First-principles data

Compound & Symmetry & Functional & Remark & Formation energy referenced to the Fm-3m phases of TaC and ZrC [meV atom⁻¹] \\
\hline
ZrTaC2 & P4/mmm & PBE & doubtful: it includes the strain energy of another functional's geometry & -4.643 \\
Zr3TaC4 & Pm-3m & RPBE & doubtful: it includes the strain energy of another functional's geometry & -11.78 \\